With r2SCAN, we obtain for the (102) surface of MnFe [Pmma] a specific surface energy of 1.98 J m⁻².